First-principles data

Formula; Case; Method; Remark; Initial-state O 1s core-level shift (CLS) from the mean O binding energy in the defect-free film [eV]; Initial-state ΔBE(O 1s) vs. the same atom without the defect [eV]
amorphous phase of InGaZnO4 (3 K/ps quench); "O atom (bonded to 1 In and 2 Ga; 2.77 Å from the defect) at interstitial H (charge -1; as a hydroxyl; nearest metals Ga at 2.4 Å, In at 2.7 Å, Ga at 2.7 Å, In at 2.9 Å and Ga at 3.2 Å)"; DFT (r2SCAN); "not checked against measurements; a learned potential made the glass; it may ionize in a larger cell; metals trap two of the electrons, and in HSE06 such forms are almost never as stable as charge +1; without the cell's charged background, about 0.2 eV higher per unit of positive charge; with the core hole its sign may differ"; 0.18; -0.01